When tetragonal Au12Zn3In (space group P4/mmm) is calculated with r²SCAN, the ħω_p (intraband, unscreened) is 7.34 eV, the lowest bare plasma energy over all polarisations is 6.56 eV, the −ε′/ε″ (633 nm) is 1.2, the fraction of incident sunlight absorbed by an opaque specimen is 22 %, the visible light transmittance of a 10 nm film is 39 % and the hyperbolic spectral bandwidth Δ(ħω) is 0.00 eV. We ran r²SCAN on tetragonal MoMn2GeN (space group P4/mmm) and found that its ħω_p (intraband, unscreened) is 4.18 eV, its lowest bare plasma energy over all polarisations is 4.10 eV, its first (lowest) plasmon energy is 19.50 eV, its fraction of incident sunlight absorbed by an opaque specimen is 41 %, its visible light transmittance of a 10 nm film is 21 % and its hyperbolic spectral bandwidth Δ(ħω) is 0.00 eV. We ran r²SCAN on tetragonal ScCuBi2 (space group P4/nmm) and found that its ħω_p (intraband, unscreened) is 4.93 eV, its lowest bare plasma energy over all polarisations is 3.25 eV, its first (lowest) plasmon energy is 14.38 eV, its −ε′/ε″ (633 nm) is 0.20, its fraction of incident sunlight absorbed by an opaque specimen is 36 % and its visible light transmittance of a 10 nm film is 18 %. We ran r²SCAN on Ca6In5Al (space group Cmmm) and found that its ħω_p (intraband, unscreened) is 6.04 eV, its lowest bare plasma energy over all polarisations is 5.91 eV, its first (lowest) plasmon energy is 10.73 eV, its −ε′/ε″ (633 nm) is 0.83, its fraction of incident sunlight absorbed by an opaque specimen is 33 % and its visible light transmittance of a 10 nm film is 37 %. We ran r²SCAN on tetragonal NbNi3Ga2 (space group P4/mmm) and found that its ħω_p (intraband, unscreened) is 6.18 eV, its lowest bare plasma energy over all polarisations is 4.88 eV, its first (lowest) plasmon energy is 14.89 eV, its fraction of incident sunlight absorbed by an opaque specimen is 39 %, its visible light transmittance of a 10 nm film is 32 % and its hyperbolic spectral bandwidth Δ(ħω) is 0.00 eV. When orthorhombic RuCuGa2 (space group Cmme) is calculated with r²SCAN, the ħω_p (intraband, unscreened) is 2.94 eV, the lowest bare plasma energy over all polarisations is 2.65 eV, the first (lowest) plasmon energy is 17.91 eV, the fraction of incident sunlight absorbed by an opaque specimen is 52 %, the visible light transmittance of a 10 nm film is 26 % and the hyperbolic spectral bandwidth Δ(ħω) is 0.00 eV. We ran r²SCAN on Ag7Au3Al (space group P3m1) and found that its ħω_p (intraband, unscreened) is 5.71 eV, its lowest bare plasma energy over all polarisations is 5.60 eV, its −ε′/ε″ (633 nm) is 2.4, its fraction of incident sunlight absorbed by an opaque specimen is 20 %, its visible light transmittance of a 10 nm film is 44 % and its hyperbolic spectral bandwidth Δ(ħω) is 0.00 eV. When orthorhombic Ta6MoMn5 (space group Cmmm) is calculated with r²SCAN, the ħω_p (intraband, unscreened) is 4.57 eV, the lowest bare plasma energy over all polarisations is 4.28 eV, the first (lowest) plasmon energy is 22.95 eV, the fraction of incident sunlight absorbed by an opaque specimen is 42 %, the visible light transmittance of a 10 nm film is 10 % and the hyperbolic spectral bandwidth Δ(ħω) is 0.00 eV.